Computed values

HSE06 predicts that an Al atom (bonded to 5 O at 1.79 to 1.98 Å; 5.5 Å into the amorphous Al2O3 from the interface) in a stack of amorphous InGa3Zn2O8 with an amorphous Al2O3 overlayer (remark: one small model of the interface) has an IAO atomic charge of aluminum in the electronic ground state of 1.31 e. HSE06-D3(BJ)//r2SCAN+rVV10 gives the reaction N-H* + HfCl4 → N-HfCl3* + HCl at a full inhibitor layer of butyltrihydroxysilane (bound by Si(nBu)(OH)3 + NH2* → SiC4H11O3* + NH3; 3.4 per nm²) on a-Si3N4 slab terminated by NH2 (4.3 nm⁻²) and NH (4.3 nm⁻²) (1.16 nm² cell) (remark: not checked against measurements; an unconfirmed saddle; its edge-sharing tetrahedra may be unusually reactive; one patch of a glass that a learned potential made; the slab has a lower form) an apparent activation energy relative to the separated reactants of 1.25 eV, a ΔE‡ (from the adsorbed state) of 2.29 eV and a ΔETS = ETS(with inhibitor) − ETS(without inhibitor), best site on each surface of 2.74 eV.